{"compound": "LiNbO3-type LiTaO3", "method": "G0W0@r2SCAN", "calculated difference between the direct and fundamental G0W0 band gaps without excitonic effects [eV]": 0.03}
{"compound": "NaMgSb", "space_group": "P4/nmm, No. 129", "method": "G0W0@r2SCAN", "calculated difference between the direct and fundamental G0W0 band gaps without excitonic effects [eV]": 0.10}
{"compound": "Zn2VN3", "space_group": "Cmc21, No. 36", "method": "G0W0@r2SCAN", "calculated difference between the direct and fundamental G0W0 band gaps without excitonic effects [eV]": 0.21}
{"compound": "Sn(PO4)(OH)", "space_group": "P-1, No. 2", "method": "G0W0@r2SCAN", "calculated difference between the direct and fundamental G0W0 band gaps without excitonic effects [eV]": 0.00}
{"compound": "Sr6Y2Al4O15", "space_group": "C2, No. 5", "method": "G0W0@r2SCAN", "calculated difference between the direct and fundamental G0W0 band gaps without excitonic effects [eV]": 0.16}
{"compound": "magnetoplumbite-type SrGa12O19", "method": "G0W0@r2SCAN", "calculated difference between the direct and fundamental G0W0 band gaps without excitonic effects [eV]": 0.00}
{"compound": "Rb2GeP2", "space_group": "Ibam, No. 72", "method": "G0W0@r2SCAN", "calculated difference between the direct and fundamental G0W0 band gaps without excitonic effects [eV]": 0.32}
{"compound": "KMgSb", "space_group": "P4/nmm, No. 129", "method": "G0W0@r2SCAN", "calculated difference between the direct and fundamental G0W0 band gaps without excitonic effects [eV]": 0.00}
{"compound": "KScW2O8", "space_group": "P-3m1, No. 164", "method": "G0W0@r2SCAN", "calculated difference between the direct and fundamental G0W0 band gaps without excitonic effects [eV]": 0.02}